DFT results

Calculations on a pair of substitutional Ag and Cl atoms on the Cu sublattice of cubic copper (Cu) [Fm$\bar{3}$m] (108-site cell, d$_{pair}$ = 4.34 Å, site-to-site distance 4.37 Å, 2 host neighbors in common) with RPBE on rescaled r2SCAN geometries (remark: the same calculation in r2SCAN missed its lab check on indium's pairs in Cu and Ag) yield a binding energy (positive if they attract) of 0.009 eV.
Calculations on one Cr atom on defect-free freestanding single-layer 1T-PtS$_{2}$ with rev-vdW-DF2 on r2SCAN+rVV10 geometries (remark: the same calculation in r2SCAN+rVV10 missed its lab check) yield a binding energy (at its deepest site, against the free atom, positive if bound) of 3.02 eV and an energy relative to the free atom (at the transition state for passing through) of -0.83 eV.
With r2SCAN+rVV10, we obtain for individual V atom on a free-standing 1H-MoS$_{2}$ monolayer in which O occupies one S site of the upper S plane (remark: this method missed its lab check) a binding energy (at its deepest site, against the free atom, positive if bound) of 2.66 eV, an energy relative to the free atom (at the transition state for passing through) of -0.18 eV, an energy relative to bulk V (at its deepest site) of 2.25 eV, an energy relative to bulk V (at the transition state for passing through) of 4.73 eV, an energy relative to an adatom on the pristine sheet (at its deepest site) of -0.22 eV and an energy relative to an adatom on the pristine sheet (at the transition state for passing through) of 2.26 eV.
With r2SCAN+rVV10, we obtain for a single Sn atom on freestanding graphene containing a 21.8° tilt grain boundary composed of 5-7 rings (remark: this method missed its lab check) a binding energy (at its deepest site, against the free atom, positive if bound) of 0.88 eV, an energy relative to the free atom (at the transition state for passing through) of 6.80 eV, an energy relative to bulk Sn (at its deepest site) of 2.51 eV, an energy relative to bulk Sn (at the transition state for passing through) of 10.19 eV, an energy relative to an adatom on the pristine sheet (at its deepest site) of -0.42 eV and an energy relative to an adatom on the pristine sheet (at the transition state for passing through) of 7.26 eV.
With rev-vdW-DF2 on r2SCAN+rVV10 geometries, we obtain for one Na atom on free-standing monolayer 1H-WSe2 with two neighbouring Se vacancies in the upper face (remark: the same calculation in r2SCAN+rVV10 missed its lab check) a binding energy (at its deepest site, against the free atom, positive if bound) of 1.80 eV, an energy relative to the free atom (at the transition state for passing through) of 4.06 eV, an energy relative to an adatom on the pristine sheet (at its deepest site) of -1.28 eV and an energy relative to an adatom on the pristine sheet (at the transition state for passing through) of 4.58 eV.
With rev-vdW-DF2, we obtain for one Hf atom on free-standing pristine monolayer 1H-TaS2 (remark: the same calculation in r2SCAN+rVV10 missed its lab check) a binding energy (at its deepest site, against the free atom, positive if bound) of 7.15 eV, an energy relative to the free atom (at the transition state for passing through) of -3.61 eV, an energy relative to bulk Hf (at its deepest site) of -0.67 eV and an energy relative to bulk Hf (at the transition state for passing through) of 2.87 eV.
Calculations on the Ti_Al-H_i pair in cubic aluminum (Al) [Fm$\bar{3}$m] (108 atoms in the defect-free supercell) with r2SCAN meta-GGA (remark: not checked against measurements) yield a binding energy (of the most stable configuration found, positive if they attract) of 0.328 eV.
With RPBE on rev-vdW-DF2 geometries, we obtain for Au/1H-NbS$_{2}$ free-standing monolayer with one S2 double vacancy, both S atoms of a column removed (one Au atom) (remark: the same calculation in r2SCAN+rVV10 missed its lab check) a binding energy (at its deepest site, against the free atom, positive if bound) of 3.04 eV, an energy relative to the free atom (at the transition state for passing through) of -1.45 eV, an energy relative to an adatom on the pristine sheet (at its deepest site) of -1.90 eV and an energy relative to an adatom on the pristine sheet (at the transition state for passing through) of -0.32 eV.